DFT results

optB86b-vdW gives Ti2O in Pnnm a V/N of 12.0 Å³/atom.
DFT-PBEsol predicts that Hg2Mg3S2Te3 in R3m has a V/N of 29.5 Å³/atom.